First-principles data

When the (100) surface of NbW2Mo4 in I4mm (7.9 Å film) is calculated with PBEsol, the average DOS within approximately ±0.2 eV of the Fermi level is 1.135 states/eV per atom.
We ran HSE06 on a Mo atom occupying a Ta lattice site in barium magnesium tantalate in P-3m1 (1-in-6 replacement) (remark: doubtful: differences from other cells or methods may come from unequal k-meshes, smearings or other settings) and found that its maximum local spin moment is 0.561 μB.
We ran r2SCAN on a N atom occupying an O lattice site (site 2 of 2) in LiLa2AuO2Te2 in P-4m2 (1-in-8 replacement) and found that its substitution energy is 4.53 eV.
We ran r2SCAN+rVV10 on Ni5PdAgBi in Amm2 and found that its atomic volume is 13.3 Å^3/atom.
When a (11-20) slab of ordered Hf0.5Ti0.5NiSi in R3m (film thickness 9.9 Å) is calculated with HSE06, the electron affinity χ is 3.96 eV.
When the (001) surface of PbPo in Fm-3m (9.9 Å film) is calculated with TASK, the ionization potential is 4.43 eV.
When Ge6S3Se2Te in Cm is calculated with LDA (remark: doubtful: it includes the strain energy of another functional's geometry), the enthalpy of formation is -0.26 eV per atom.
We ran HSE06 on a Se atom occupying an As lattice site (site 2 of 2) in ordered InP0.5As0.25Sb0.25 in Amm2 (1-in-4 replacement) and found that its calculated max. energy gap near E_F is 0.220 eV and its calculated energy of the lowest unoccupied state relative to the highest occupied state is 0.000 eV.